{"formula": "Si(111) surface with all other sites capped by H", "case": "gain peak (mostly the Si-H stretch of SiH bonded to three Si) in the infrared difference spectrum (after less before, reacting groups only, field normal to the surface, 20 cm-1 line width) of the step PH3(g) → PH2* + H* (at two neighbouring top atoms (bare Si and bare Si)), 1.2 nm² supercell", "xc": "r2SCAN+rVV10", "remark": "not checked against measurements; this method's intensities are noisy on Si and Ge, and weak ones by twofold or more; the product may have lower forms", "infrared intensity per cell of a single line as high as the gain peak [km/mol]": 10}